Pd2Al3 (P-3m1), O at a vacancy of Pd near Pd on Al's site, replacing one 1a Al atom; r²SCAN (remark: not checked against measurements; probably only metastable against splitting into two defects); formation energy relative to that of interstitial O next to a vacancy of Al, vacancy on the 1a Al site -0.47 eV